Calculated properties

1. KGdS2(0001) slab [R-3m]: r2SCAN surface energy 0.56 J m-2
2. LaNi3Ge2(211) slab [Imma], ISPIN = 1: r2SCAN surface energy 1.12 J m-2